HSE06 gives an O vacancy holding one H (charge 0; as H on metal; the missing O was bonded to 2 In and 1 Ga; nearest metals In at 1.7 Å, In at 2.0 Å, Ga at 2.2 Å, Zn at 3.4 Å and Zn at 3.5 Å) in a-InGaZnO (In:Ga:Zn = 1:3:2) (remark: not checked against measurements; a learned potential made the glass) an energy with respect to the mean of the two adjacent charge states (positive means this state is never stable) of 1.00 eV.

r²SCAN+rVV10//rev-vdW-DF2 gives the reaction MoOCl4(g) + 2 Si2Cl6(g) + 5 H2(g) → MoSi2(s) + SiCl4(g) + SiCl3OH(g) + 9 HCl(g) (remark: this method missed its lab check, putting depositions too far uphill) a ZPE-uncorrected reaction energy (electronic energies only) of 1.87 eV, a reaction free energy at 200 °C with each gas at 1 bar of -0.21 eV, a reaction free energy at 300 °C with each gas at 1 bar of -0.65 eV and a reaction free energy at 400 °C with each gas at 1 bar of -1.08 eV.

ωB97X-D3(BJ) predicts that the reactant complex (RC) for the ligand-exchange reaction MoF₆ + SiH₃N(CH₃)₂ → Mo(N(CH₃)₂)F₅ + SiH₃F in the gas phase (singlet state) has an entropy relative to the separated reactants at 298 K and 1 bar of -194.0 J/(mol K) and a sum of Hirshfeld atomic charges Σq over the fragment from reactant 1 of -0.17 e.

rev-vdW-DF2//r²SCAN+rVV10 predicts that the reaction NH2(g) + H* → NH3(g) (abstraction by a radical) at a surface N adatom on AlN(0001) 2×2 (N adatoms, H-covered) (lateral cell area of 1.00 nm²) (remark: not checked against measurements) has a reaction energy from separated reactants to separated products of 0.16 eV.